L12 TiAl3 in Pm-3m, No. 221, +1.5% biaxial (001) strain at constant perpendicular cell length; PBEsol; reflectance R at λ = 589 nm 51.45 %; n at 589 nm 3.198; k at 589 nm 2.954; n at 193 nm 0.617; k at 193 nm 2.953
MgAl2HfO6 in P-3m1, No. 164; HSE06+BSE; reflectance R at λ = 589 nm 9.113 %; n at 589 nm 1.865